Calculated properties

Compound & Symmetry & System & Theory & Remark & Result \\
\hline
HPO$_{4}$²⁻ binding to [Ga(H$_{2}$O)$_{6}$]³⁺ in water to give [Ga(H$_{2}$PO$_{4}$)(OH)(H$_{2}$O)$_{4}$]⁺ with release of H$_{2}$O & - & ligand, in any protonation state: phosphate & ωB97M-V/SMD//B3LYP-D4 with 12 explicit outer waters & this method missed its lab check; the method's mean absolute error on like measurements is 1.8 log units & log K for binding at 25 °C 2.9; Δ$_{r}$G° at 25 °C -16.5 kJ mol⁻¹ \\
Al(CH$_{3}$)F$_{2}$* → AlF$_{2}$* + CH$_{3}$* on Mo(321) & - & - & optB88-vdW//rev-vdW-DF2 & this method puts whole depositions too far uphill & reaction energy at infinite separation of the adsorbed species -0.44 eV \\
reaction dmap* → CH3N(CH3)CH2C(CH3)O* + H* on Al/Ni-terminated NiAl(110) & - & dmap: 1-dimethylamino-2-propoxide & rev-vdW-DF2 & - & C–H distance in the transition state, breaking bond 1.73 Å; imaginary frequency of the transition state (magnitude, rigid slab) 778 cm⁻¹; net QTAIM charge on the adsorbate in the transition state -1.13 e; ZPE correction to E$_{a}$,fwd -0.19 eV \\
R-type MoSe$_{2}$ homobilayer with AbA BcB stacking & - & under a vertical pressure of 2 GPa, sites lettered from the bottom, anions in capitals & r2SCAN+rVV10 & not checked against measurements & E$_{v}$(Γ) vs. top-surface vacuum level -5.249 eV; layer 1 character of the valence-band maximum (bottom layer = 1) 46 %; layer 2 character of the valence-band maximum (bottom layer = 1) 54 %; energy of the conduction band bottom at K with the top-side vacuum level set to zero -4.094 eV; wavefunction weight on layer 1 from the bottom at the conduction band edge E$_{c}$ 100 %; wavefunction weight on layer 2 from the bottom at the conduction band edge E$_{c}$ 0.00 % \\
dissociative electron attachment to gas-phase CH$_{2}$FCHF giving CH$_{2}$FCH⁻ (a weakly bound complex of fragments) + F & - & parent molecule: 1,2-difluoroethyl radical & ωB97M-V//ωB97X-D3(BJ) & not checked against measurements & thermochemical threshold at 0 K 3.24 eV \\
(10$\bar{1}$0) surface of AlN with one OH group bound to each outermost aluminum atom and one hydrogen atom to each outermost nitrogen atom & - & surface O atom (bonded to Al, and to Si of the adsorbate; level with the adsorbate-free surface's top heavy atom) beside the adsorbed product of the step O-H* + SiMe3(NMe2) → O-SiMe3* + HNMe2, coverage 1.08 per nm² & HSE06 ΔSCF on r2SCAN+rVV10 geometries & its lab check passed, but had no case like this; the surface is metastable, as it has a lower form; the product may have lower forms & O 1s XPS peak position on a binding-energy scale zeroed at the adsorbate-free surface's vacuum level and calibrated with one measured line 535.61 eV \\
gas-phase reaction Ru(EtCp)(dmpd) + Si(OH)4 → Ru(OSi(OH)3)(EtCp) + Hdmpd & - & second reactant: a molecular model of a silanol, in a model with no Si-H; surface modeled: silica; Hdmpd: 2,4-dimethyl-1,3-pentadiene, dmpd: 2,4-dimethylpentadienyl & transition-state theory with Eckart tunneling on PBE0-D3(BJ)//ωB97X-D3(BJ) & not checked against measurements; part of the path wasn't followed, so the barrier may be higher & log10(k$_{∞}$/cm³ molecule⁻¹ s⁻¹) at 100 °C -28.9; log10(k$_{∞}$/cm³ molecule⁻¹ s⁻¹) at 200 °C -24.4; log10(k$_{∞}$/cm³ molecule⁻¹ s⁻¹) at 300 °C -22.0; log10(k$_{∞}$/cm³ molecule⁻¹ s⁻¹) at 400 °C -21.1 \\
zinc-blende GaAs & F-43m & F on As's site, charge +2 & r2SCAN & such values missed their lab check, which had only other elements; one k-point can split like atoms by about 0.3 eV & Ga 2p binding-energy shift from the defect-free crystal in the initial-state approximation (average of 2 atoms 2.1 Å from the defect center) 1.10 eV; Ga 2p binding-energy shift from the defect-free crystal in the initial-state approximation (average of 2 atoms 3.5 Å from the defect center) 1.09 eV; Ga 2p binding-energy shift from the defect-free crystal in the initial-state approximation (average of 2 atoms 4.1 Å from the defect center) 0.31 eV; initial-state Ga 2p core-level binding energy shift relative to the pristine crystal for an atom 4.6 Å from the defect center 0.41 eV \\
reaction Si2H6* → 2 SiH3* on Si-terminated CoSi2(111) precovered with 16.1 Si per nm² & - & 1.12 nm² cell & optB88-vdW//rev-vdW-DF2 & the same calculation in rev-vdW-DF2 missed its lab check on clean surfaces' barriers & activation barrier relative to the adsorbed reactant 1.14 eV; reverse activation energy relative to the separately adsorbed products 2.31 eV; transition-state level on the energy profile, with the gas-phase reactant as zero 0.72 eV; ΔΔE_TS (covered − clean, each vs. gas phase) 0.28 eV \\
a-In-Zn-O (cation ratio In:Zn = 1:2) & - & Zn atom (bonded to 4 O; 3.73 Å from the defect) at an O vacancy holding one H (charge -1; as H on metal; the missing O was bonded to 1 In and 2 Zn; nearest metals Zn at 1.8 Å, Zn at 2.0 Å, In at 2.2 Å, In at 3.2 Å and Zn at 3.3 Å) & HSE06 on r2SCAN geometries & such values missed their lab check; a learned potential made the glass; it may ionize in a larger cell; metals trap two of the electrons, and in HSE06 such forms are almost never as stable as charge +1 & ⁶⁷Zn NQCC (C_Q) 31.2 MHz \\
gaseous In(vinyl)2 & - & name: divinylindium & ωB97X-D3(BJ) & - & distance from central In to ligand C 2.166 Å; C–In–C interatomic angle 114 ° \\
H abstraction from adsorbed BHOC(CF$_{3}$)(CHC(CF$_{3}$)(O)), giving BOC(CF$_{3}$)(CHC(CF$_{3}$)(O))* + H*, on Ir(111) & - & - & optB88-vdW//rev-vdW-DF2 & not checked against measurements & reaction energy at infinite separation of the adsorbed species -0.45 eV \\
gaseous ZrH & - & name: zirconium monohydride & B2GP-PLYP-D3(BJ)//ωB97X-D3(BJ) & the doublet is spin-contaminated, so the true gap may differ much; a ground state's spin is unsure & electronic energy of the doublet relative to the quartet 0.09 eV \\
monoclinic ordered Hf$_{0.5}$Zr$_{0.5}$O$_{2}$ & Pc & point defect Mn$_\text{Hf}$, net spin 4 μB at charge -1 and 5 μB at charge -2 & DD-r2SCAN & the host also self-traps holes; such values missed their lab check & emission FWHM at 0 K for hole capture in charge state -2 0.55 eV \\
the Si adatom on Ni/Si-terminated MnP-type NiSi(010) & - & ideal cut & PBEsol + transition-state theory with r2SCAN vibrations & the same calculation in r2SCAN missed its lab check on pure metals' adatoms; its lowest form is Si on Ni's site plus Ni adatom; this ideal face wouldn't be stable in equilibrium & log10[D$_{d}$ (cm²/s)] across [100] at T = 300 °C -9.8 \\
trigonal Te & P3$_{1}$21 & point defect C$_\text{i}$ & DD-RSH-CAM & - & minimum C–Te interatomic distance in charge state +2 2.05 Å; minimum C–Te interatomic distance in charge state +1 2.05 Å; minimum C–Te interatomic distance in charge state 0 2.05 Å; minimum C–Te interatomic distance in charge state -1 2.04 Å \\